Formula  Symmetry  Method  Ca 3d PDOS at E$_{F}$ (states/eV/Ca atom)  In 5s PDOS at E$_{F}$ (states/eV/In atom)  In 5p PDOS at E$_{F}$ (states/eV/In atom)  Si 3p PDOS at E$_{F}$ (states/eV/Si atom)
Ca5In2Si2  Cmce  r2SCAN  0.41  0.026  0.86  0.79